With r²SCAN+rVV10 with HSE06 band edges, we obtain for I4/mmm CsAuCl3(112) on Pm-3m LaAlO3(110) a VBO (CsAuCl3 relative to LaAlO3) of 0.36 eV and a CBO (CsAuCl3 relative to LaAlO3) of -3.67 eV.

Calculations on the As(01-12)–monolayer h-BN interface with r²SCAN+rVV10 with HSE06 band edges yield an electron injection barrier of 3.242 eV and a hole injection barrier of 2.379 eV.

Calculations on the Ca2GeO4(101)/Ag2GeS3(100) interface with r²SCAN+rVV10 yield a work of separation W_sep of 0.78 J/m², a shortest interatomic distance across the interface of 2.24 Å and an interface dipole barrier of -1.90 eV.

With r²SCAN with HSE06 band edges, we obtain for crystalline W3HfC4 on amorphous Al2O3 with 4.5 O/nm² between them (remark: a learned potential made the glass; doubtful) a hole injection barrier of 4.022 eV.

Calculations on the hexagonal CdSe(10-10)/BaHCl(001) interface with r²SCAN+rVV10 yield a work of separation W_sep of 0.28 J/m², a shortest interatomic distance across the interface of 3.44 Å and an interface dipole barrier of 0.10 eV.

Calculations on TaS2/6H-SiC(000-1) with r²SCAN with HSE06 band edges (remark: this method failed its lab check) yield an electron injection barrier of 0.90 eV and a hole injection barrier of 2.00 eV.

Calculations on Y5Sn3/InAs(001) with r²SCAN with HSE06 band edges (remark: this method failed its lab check) yield an electron injection barrier of -0.49 eV and a hole injection barrier of 0.74 eV.

With r²SCAN+rVV10 with HSE06 band edges, we obtain for a Tl(0001)/AlF3(11−20) (rhombohedral trifluoride structure) stack an electron injection barrier of 0.75 eV.

Calculations on a CoAl(110)/TiO2(001) (anatase structure) stack with r²SCAN+rVV10 with HSE06 band edges yield an electron injection barrier of 0.32 eV.

With DFT-r2SCAN, we obtain for As_Si at the C49-TiSi2(021)/Si(110) interface (sheet concentration of 1.19×10¹⁴ atoms/cm²) (remark: the contact is strongly strained; an idealized interface; this method failed its lab check) an energy on the substitutional site in the interior of Si relative to the main interface site of 1.12 eV, a ΔE vs. main interface site (Si site, atomic layer 5 of Si) of 1.00 eV, a ΔE (substituting for Si in Si atomic layer 3, relative to the main interface site) of 0.79 eV, a site energy w.r.t. the main interface site (substitutional, 1st Si atomic layer) of 0.00 eV, a ΔE (Si-substitutional, 4th atomic layer of C49-TiSi2, vs. main interface site) of 0.21 eV and a relative energy of a dopant substituting for Si in bulk C49-TiSi2 (main interface site = 0) of 0.94 eV.

Calculations on La2Sb/CdTe(001) with r²SCAN with HSE06 band edges (remark: this method failed its lab check) yield an electron injection barrier of -0.34 eV and a hole injection barrier of 1.58 eV.

Calculations on GdSi2/SiGe(001) with DFT-r2SCAN yield an interface energy of 0.60 J/m².

Calculations on the MgB4(101)/NaF(100) interface with r²SCAN+rVV10 with HSE06 band edges yield a VBO (MgB4 relative to NaF) of 8.00 eV and a CBO (MgB4 relative to NaF) of -0.16 eV.

Calculations on the monolayer WS2/amorphous P0.6Zr0.4O2.3 interface with r²SCAN with hybrid band edges (remark: a learned potential made the glass; this method failed its lab check) yield a conduction band offset (CBO, P0.6Zr0.4O2.3 minus WS2) of 1.381 eV and a valence band offset (VBO, barrier for holes from WS2 into P0.6Zr0.4O2.3) of 4.11 eV.

Calculations on Ni(001) on V2O5(001) (shcherbinaite structure) with r²SCAN+rVV10 with HSE06 band edges yield an electron injection barrier of 0.60 eV.

Calculations on LaAl0.25Ga0.75O3/BiAlO3 on BiAlO3(001) with a dielectric-dependent hybrid with spin–orbit coupling (remark: this method failed a lab check: barrier for electrons) yield a CBO (BiAlO3 relative to LaAl0.25Ga0.75O3) of -1.401 eV.

With r²SCAN with HSE06 band edges, we obtain for Yb3Ge5/Ga2AsSb(001) (remark: this method failed a lab check: a barrier's change between two contacts on one III–V crystal; this method failed a lab check: a barrier's change between two nitrides or other such compounds on Si or Ge) an electron injection barrier of -0.07 eV and a hole injection barrier of 0.49 eV.

With a dielectric-dependent hybrid with spin–orbit coupling, we obtain for the junction between KTaO3 and PbTixGe1−xO3 (x = 0.5) grown on PbTi0.5Ge0.5O3(001) (remark: this method failed a lab check: barrier for electrons) a CBO (PbTi0.5Ge0.5O3 relative to KTaO3) of 0.640 eV.

With r²SCAN+rVV10, we obtain for the CsAgO(110)/KYS2(10-14) interface a work of separation W_sep of 0.47 J/m², a shortest interatomic distance across the interface of 2.18 Å and an interface dipole barrier of -2.16 eV.

Calculations on the junction between CdxMg1−xTe (x = 0.6875) and InxGa1−xSb (x = 0.9375) grown on Cd0.6875Mg0.3125Te(110) with HSE06 with spin–orbit coupling (remark: this method failed a lab check: barrier for electrons) yield a CBO (In0.9375Ga0.0625Sb relative to Cd0.6875Mg0.3125Te) of -0.741 eV.

With HSE06 with spin–orbit coupling, we obtain for the junction between In0.5Al0.1875Ga0.3125As and AlAs1−xSbx (x = 0.4375) grown on InP(110) a CBO (AlAs0.5625Sb0.4375 relative to In0.5Al0.1875Ga0.3125As) of 0.657 eV, a VBO (In0.5Al0.1875Ga0.3125As relative to AlAs0.5625Sb0.4375) of -0.014 eV, a calculated band gap of In0.5Al0.1875Ga0.3125As of 0.921 eV and a calculated band gap of AlAs0.5625Sb0.4375 of 1.565 eV.

Calculations on an Y(0001)/C-terminated WC(0001) (tungsten carbide structure) stack with r²SCAN+rVV10 yield an equilibrium interface separation deq of 1.43 Å.

Calculations on the BeO(11-20)/TaC(100) interface with r²SCAN+rVV10 (remark: an idealized interface; this method failed its lab check) yield an inverse interface capacitance (electronic response only) of 1.7 m²/F and an EOT increase with ions held fixed of 0.6 Å.

With HSE06 with r²SCAN's spin-orbit shift, we obtain for HfNCl on PtSe2 a calculated band gap of PtSe2 of 1.741 eV and a calculated band gap of HfNCl of 3.373 eV.

With r²SCAN+rVV10 with HSE06 band edges, we obtain for F-43m GaSb(100) on F-43m CuI(100), fit 2 (remark: not checked against measurements) a VBO (GaSb relative to CuI) of 0.48 eV and a CBO (GaSb relative to CuI) of -1.46 eV.

Calculations on Er5Si3/Si(001), with interfacial C with DFT-r2SCAN yield an interface energy of 0.54 J/m².

Calculations on amorphous Sc0.8Ba0.2O1.4 on 4H-SiC with r²SCAN with hybrid band edges (remark: a learned potential made the glass) yield a valence band offset (VBO, barrier for holes from 4H-SiC into Sc0.8Ba0.2O1.4) of 1.916 eV.

Calculations on TiW(110) [bcc (110)] on an AlGaAs2(112) [zincblende (110)] substrate with r²SCAN+rVV10 with HSE06 band edges (remark: this method failed a lab check: a barrier's change between two metals on one substrate) yield an electron injection barrier of 0.75 eV and a hole injection barrier of 1.00 eV.

With r²SCAN+rVV10, we obtain for Fm-3m VN(100) on Fm-3m ScS(100) a work of separation W_sep of 1.17 J/m², a shortest interatomic distance across the interface of 2.13 Å and a contact potential difference of 0.96 eV.

Calculations on an Au(111)/ZrO2(100) (polar orthorhombic hafnia structure) stack with r²SCAN+rVV10 (remark: this method failed a lab check: a work of adhesion's change between two substrates) yield a work of separation W_sep of 0.64 J/m², a work of adhesion (lesser of the work of separation and twice the metal surface energy) of 0.64 J/m² and a θc of 119 degrees.

Calculations on the ZnSiAs2(110)/InSb(110) interface with r²SCAN+rVV10 with HSE06 band edges yield a VBO (ZnSiAs2 relative to InSb) of -0.42 eV and a CBO (ZnSiAs2 relative to InSb) of 1.18 eV.

With r²SCAN+rVV10, we obtain for Cmcm NbB(010) on Pm-3n W(100) a work of separation W_sep of 5.00 J/m², a shortest interatomic distance across the interface of 2.36 Å and a contact potential difference of -0.18 eV.